First-principles data

PBE predicts that the zirconium oxide ZrO$_{2}$ (Fm$\bar{3}$m, cubic) (on the lattice of CeO2) has a minimum optical phonon frequency ω$_{min}$ at the Γ point (imaginary modes negative) of -174.8 cm-1.